Calculated properties

Crystal; Case; Functional; Remark; Result
clean molybdenum (110) surface; ordered monolayer of the carboxylic acid C3H6O2 (R-COOH → RCOO* + ½ H2, R = ethyl), areal density 3.58 nm⁻², 1-molecule supercell; r2SCAN+rVV10 on rev-vdW-DF2 geometries; "not checked against measurements; a carboxylate has bent over, and binds through its carbon too"; reaction energy per molecule (from the uncoated surface and the gas, negative if favourable) -2.57 eV
clean copper (111) surface; ordered monolayer of the carboxylic acid C19H38O2 (R-COOH → RCOO* + ½ H2, R = octadecyl), areal density 3.64 nm⁻², 1-molecule supercell; r2SCAN+rVV10 on rev-vdW-DF2 geometries; not checked against measurements; "reaction energy per molecule (from the uncoated surface and the gas, negative if favourable) -2.29 eV; work function of the uncoated surface 4.95 eV"
bare monoclinic HfO2(-111); ordered monolayer of the phosphonic acid C11H23O3P (R-PO(OH)2 → RPO3H* + H*, R = undec-10-enyl, H* on a surface anion), 4.58 molecules per nm², 2 per cell; BEEF-vdW on rev-vdW-DF2 geometries; "not checked against measurements; a proton has passed between the heads, so the equation gives their average form"; reaction energy per molecule (from the uncoated surface and the gas, negative if favourable) -2.51 eV
clean ruthenium (0001) surface; ordered monolayer of the amine C6H7N (R-NH2 → RNH2*, R = phenyl), areal density 3.17 nm⁻², 1-molecule supercell; r2SCAN+rVV10 on rev-vdW-DF2 geometries; not checked against measurements; "reaction energy per molecule (from the uncoated surface and the gas, negative if favourable) -1.50 eV; work function of the uncoated surface 5.17 eV"
bare α-Al2O3(0001); ordered monolayer of the carboxylic acid C19H38O2 (R-COOH → RCOO* + H*, R = octadecyl, H* on a surface anion), 2.56 molecules per nm², 1 per cell; BEEF-vdW on rev-vdW-DF2 geometries; "not checked against measurements; a surface atom has sunk, which raises the work function, and another form may be as low"; reaction energy per molecule (from the uncoated surface and the gas, negative if favourable) -3.21 eV
anatase-type TiO2 with a clean exposed (101) plane; ordered monolayer of the carboxylic acid C11H5F17O2 (R-COOH → RCOO* + H*, R = 1H,1H,2H,2H-perfluorodecyl, H* on a surface anion), areal density 3.45 nm⁻², 2-molecule supercell; r2SCAN+rVV10 on rev-vdW-DF2 geometries; not checked against measurements; reaction energy per molecule (from the uncoated surface and the gas, negative if favourable) -2.22 eV